DFT results

According to r2SCAN+rVV10, an inhibitor layer of butylamine (bound by BuNH2 + OH* → C4H10N* + H2O) on a-SiO2 (4.1 OH/nm²) (inhibitor coverage 0.7 nm⁻² (molecules), 1.45 nm² cell) (remark: one patch of a glass that a learned potential made; the slab has a lower form; this layer may not form) has a vdW surface coverage fraction of 0.22, a widest opening diameter of 9.0 angstrom and a mean molecular height above the surface, measured to the topmost atom of 1.1 angstrom.
At the r2SCAN molecular dynamics level, the recoil ejection of F from the surface of (111) surface of copper, initially bare, with 1.5 fluorine atoms added per square nanometer (outermost surface F, 3-fold coordinated to Cu, one run after a 4.365 eV kick straight out along the normal, lateral cell area 0.66 nm², 0 K) (remark: may be off, as the trajectory didn't conserve energy well; the fragment may still share charge with the slab where its flight was stopped) shows a maximum restoring force on the F atom of 2.17 eV/Å, an outward z-displacement of F at max. force of 0.62 angstrom, an exit angle relative to the surface normal as the fluorine breaks free of 0 °, a kinetic energy of the outgoing fluorine atom transverse to the surface normal as it comes free of 0.00 eV, a kinetic energy of the substrate when F clears the surface of 0.12 eV and a maximum atomic displacement in the slab as the F atom clears the surface of 0.12 angstrom.
At the a collision-limit estimate on PBE0-D3(BJ) level, the gas-phase reaction Sb(NHMe)3 → Sb(NHMe)2 + NHMe (remark: not checked against measurements) shows a log10 of an upper bound on the high-pressure rate constant in s⁻¹ at 200 °C of -7.7, a log10 of an upper bound on the high-pressure rate constant in s⁻¹ at 300 °C of -3.0 and a log10 of an upper bound on the high-pressure rate constant in s⁻¹ at 400 °C of 0.3.
According to rev-vdW-DF2, C2H5 adsorbed on Ru(10-11) (in-plane cell area 0.93 nm²) (remark: at best metastable in rev-vdW-DF2; a forced packing, past saturation) has an average formation energy per adsorbate at a coverage of 10.8 nm⁻², relative to gas-phase CH4 and H2 of 2.08 eV.
At the r²SCAN level, CsCl-type OsAl(110) with a thin melt-quenched TiN cap (film areal density 43×10¹⁴ cm⁻², averaged over 2 structural models, A = 102 Å²) (remark: not checked against measurements; a learned potential made the layer; the bare face reconstructs in this cell; so thin a layer can crystallize, which makes the result depend on the cell) shows a k∥-conserving fraction of electron reflection of 0.65 and a probability of electron reflection into another band of 0.30.
According to ωB97M-V//r2SCAN+rVV10, the reaction In* + 3 F* + pyridine(g) → In vacancy + InF3(py)(g) (py = pyridine) at a top In atom (originally bonded to 3 O and 3 F) on fluorinated bixbyite In2O3(111), with 3.4 F per nm² (1.78 nm² cell) (remark: not checked against measurements) has an overall energy of reaction per atom etched of 5.03 eV.
According to transition-state theory on ωB97M-V//r2SCAN+rVV10, the reaction N-H* + MoO2Cl2 → N-MoO2Cl* + HCl at a full inhibitor layer of butyltrihydroxysilane (bound by Si(nBu)(OH)3 + NH2* → SiC4H11O3* + NH3; 3.4 per nm²), less one molecule per cell, on non-crystalline Si3N4 with 4.3 surface NH2 and 4.3 surface NH per square nanometer (in-plane cell area 1.16 nm², pressure of the gas 10 Pa) (remark: not checked against measurements; an unconfirmed saddle; its edge-sharing tetrahedra may be unusually reactive; one patch of a glass that a learned potential made; the reference layer relaxed to a lower form; the slab has a lower form; with estimated vibrations) has an Arrhenius activation energy at 400 °C, relative to the adsorbed state of 0.45 eV, a log10[k(400 °C)/s⁻¹] for the adsorbed precursor state reacting of 9.9 and a log10 of the reaction probability at 400 °C of -1.7.
At the transition-state theory on RPBE//r2SCAN+rVV10 level, the ligand transfer F* + SiCl4 → Cl* + SiFCl3, which hands Cl to a top Ti atom (originally bonded to 4 O and 2 F) on fluorinated anatase TiO2(101), with 10.3 F per nm² (surface area of 1.16 nm² per cell) (remark: r2SCAN+rVV10 missed its lab check on barriers) shows a base-10 logarithm of the forward rate per unoccupied site in s⁻¹, from the gas at 1 Torr, 150 °C of -25.4, a base-10 logarithm of the forward rate per unoccupied site in s⁻¹, from the gas at 1 Torr, 250 °C of -20.4 and a base-10 logarithm of the forward rate per unoccupied site in s⁻¹, from the gas at 1 Torr, 350 °C of -17.0.